compound & symmetry & case & theory & remark & result \\
\hline
rhombohedral CdIn$_2$GeO$_6$ & R$\bar{3}$ & lattice parameters set to CdIn$_2$SnO$_6$ values & mBJ & - & calculated minimum vertical band gap 2.512 eV \\
Sc4Au3In & R-3m & at 4.5 GPa & rMS-RPBEl & - & V/N 19.5 Å³ per atom \\
rhombohedral Ge$_2$MnSe$_4$ & R$\bar{3}$m & P = 1 GPa & r2SCAN+rVV10 & - & ΔV/V -2.416 % \\
orthorhombic TiAgZnIn & Cmm2 & - & MACE-MPA-0 (machine-learned potential) & - & V/N 17.7 Å³ per atom \\
tetragonal Ta$_8$Cd & I4/mmm & - & PET-OMat-S (machine-learned potential) & - & elastic constant C$_{44}$ 81.03 GPa; polycrystalline Poisson's ratio ν (Hill average) 0.361 \\
RbK2NaI4 & P2/m & - & HSE06 & without LO-TO splitting & ω$_{max}$(Γ) 125 cm⁻¹ \\
CsAgAsCl6 & C2 & - & SevenNet-l3i5 (machine-learned potential) & - & V/N 34.3 Å³ per atom \\
ScPO4 & Cmmm & - & r²SCAN & - & calculated minimum vertical band gap 1.766 eV \\
hexagonal Rh$_2$Ge & P$\bar{6}$2m & lattice parameters set to Pd$_2$Ge values & optB88-vdW & - & calculated band gap E$_g$ 0.00 eV \\
tetragonal NaK$_2$I$_3$ & I4/mmm & - & SCAN & - & calculated band gap E$_g$ 4.31 eV \\
monoclinic ZrTi$_2$SSe$_5$ & Cm & - & HSE06+D3(BJ) & - & calculated band gap E$_g$ 0.15 eV \\
NbMoVCrC2 & P4mm & - & TPSS & doubtful: it includes the strain energy of another functional's geometry & mixing energy relative to NbMoCr$_2$C$_2$ and NbMoV$_2$C$_2$ in the P4mm structure -27.56 meV/atom \\
rhombohedral Mg$_2$HfTiO$_6$ & R3 & -1.5% [0001] uniaxial strain & HISS & - & calculated band gap E$_g$ 6.25 eV \\
rhombohedral InAlS$_3$ & R3c & -1.5% [0001] uniaxial strain & r²SCAN & - & softest optical mode frequency at q = 0 (negative if unstable) 89.48 cm⁻¹; average lattice thermal conductivity at 300 K 3.857 W/m·K; in-plane (⊥ c) lattice thermal conductivity at 300 K 3.520 W/m·K; lattice contribution to the c-axis thermal conductivity at 300 K 4.532 W/m·K; directionally averaged lattice thermal conductivity at 300 K without isotope scattering 3.864 W/m·K \\
tetragonal Hf$_2$CB & I4$_1$/amd & lattice parameters set to Hf$_2$CN values & LDA & - & DOS near E$_F$ (about ±0.2 eV) 0.292 states/eV per atom \\
TaZnNi & P63/mmc & - & HISS & without LO-TO splitting & ω$_{max}$(Γ) 242 cm⁻¹ \\
tetragonal CuAgZnGeS$_4$ & I$\bar{4}$ & - & r²SCAN & - & enthalpy of formation -0.52 eV/atom \\
rhombohedral SrTl$_2$Sb$_2$ & R$\bar{3}$m & - & LDA (VWN) & - & DOS near E$_F$ (about ±0.2 eV) 0.171 states/eV per atom \\
Zr2PSe2 & C2/m & - & rVV10 & - & V/N 22.9 Å³ per atom \\
EuMn2As2 & P-3m1 & - & PET-OMat-S (machine-learned potential) & not the ground state; without LO-TO splitting & ω$_{max}$(Γ) 292 cm⁻¹ \\
cubic Lu$_3$Zr & Pm$\bar{3}$m & - & LDA & without LO-TO splitting & ω$_{max}$(Γ) 136 cm⁻¹ \\
tetragonal Ru$_2$CoAl$_3$ & P4/mmm & - & PBEsol+DMFT & - & maximum long-time d-shell magnetic moment in the paramagnetic phase 0.126 Bohr magnetons; largest instantaneous d-electron local moment 1.381 Bohr magnetons; quasiparticle mass enhancement 1.249 \\
cubic NaSrCdBi & F$\bar{4}$3m & - & PBEsol & - & enthalpy of formation -0.48 eV/atom \\
PbTiF6 & Fm-3m & +1.5% uniaxial strain along [001] & r²SCAN & without LO-TO splitting & ω$_{max}$(Γ) 626 cm⁻¹ \\
monoclinic Ba$_2$Nb$_2$O$_7$ & C2/m & -1.5% [010] uniaxial strain & r²SCAN & - & longest O–neighbour distance in the first coordination sphere 1.937 Å; average transverse strain 0.530 % \\
orthorhombic Y$_3$NbN$_4$ & Cmmm & - & r²SCAN & - & enthalpy of formation -1.75 eV/atom \\
rhombohedral AgZnSH & R$\bar{3}$m & lattice parameters set to NaZnSH values & HSE06 & - & calculated band gap E$_g$ 2.86 eV \\
orthorhombic BaAgAuS$_2$ & Cmme & - & r2SCAN+SOC & - & electron band mass 0.50 m_e \\
monoclinic YGaI$_4$ & C2/m & - & rVV10 & - & orientationally averaged effective hole mass (harmonic average) 0.499 m_e; Hill-averaged shear modulus G$_H$ 8.18 GPa; VRH-averaged elastic modulus E 20.83 GPa; polycrystalline Poisson's ratio ν (Hill average) 0.274 \\
tetragonal AgCu$_2$AuSn$_2$ & I4mm & [110], [001] shear strain component = +1.8% & MS0 & - & DOS near E$_F$ (about ±0.2 eV) 0.300 states/eV per atom \\
trigonal ZrMoN & P31m & - & r²SCAN & - & V/N 13.8 Å³ per atom \\
tetragonal Mo$_3$Si$_4$ & I4/mmm & - & r2SCAN+rVV10+SOC & - & V/N 13.6 Å³ per atom \\